Simulation summary

r²SCAN run on orthorhombic C2NbV3 [Imma, #74] finished: net spin moment = 0.00 Bohr magnetons per atom
HSE06 with spin-orbit coupling run on BaAu2SiSe4 [I222] finished: difference between the direct and fundamental band gaps (HSE06+SOC) = 0.19 eV, E_g(HSE06) − E_g(HSE06+SOC) = 0.04 eV